Computed values

1. α-cristobalite SiO2(101) with 4.9 single silanols per nm², reaction O-AlEt2* + N2O → O-AlEt(OEt)* + N2 (oxidant's insertion; following O-H* + AlEt3 → O-AlEt2* + C2H6; the grafted Al is bonded to one O and one OH of the surface), 1.63 nm² cell: HSE06-D3(BJ)//r2SCAN+rVV10 (remark: not checked against measurements) reactant adsorption energy (negative if bound) -0.25 eV, energy of the separated products relative to the separated reactants -3.91 eV, overall reaction energy at the most favourable site found (isolated reactants → isolated products) -4.01 eV, ΔE (separated reactants → adsorbed products, before desorption) -4.06 eV, desorption energy E_des of the gaseous product 0.15 eV
2. Co adatom on Pt(100): transition-state theory on RPBE with r2SCAN+rVV10's prefactor (remark: the same calculation in r2SCAN+rVV10 missed its lab check on barriers) per-path rate constant for hopping in the lowest-barrier direction at 25 °C 0.00012 s⁻¹, per-path rate constant for hopping in the lowest-barrier direction at 100 °C 0.25 s⁻¹, per-path rate constant for hopping in the lowest-barrier direction at 250 °C 1600 s⁻¹, per-path rate constant for hopping in the lowest-barrier direction at 400 °C 210000 s⁻¹